crystal; symmetry; method; remark; result
orthorhombic LaPd2Al; Pmmn; DFT (r2SCAN); doubtful; density of states within about 0.2 eV of the Fermi level 0.478 states/eV per atom
tetragonal YFe2Ga2C; P4/mmm; hybrid DFT (HSE06); -; "elastic constant C33 238.5 GPa; elastic constant C44 116.3 GPa; Poisson's ratio (Hill average) 0.211; longitudinal speed of sound in a polycrystal 6.680 km/s; transverse speed of sound in a polycrystal 4.045 km/s; elastic Debye temperature 561.2 K"
tetragonal AgLa2Y; P4mm; TPSS; -; "density of states within about 0.2 eV of the Fermi level 1.423 states/eV per atom; mean Fermi velocity 2.710 10⁵ m/s"
orthorhombic MoW2Rh5; Amm2; DFT-PBEsol; -; bulk modulus 313 GPa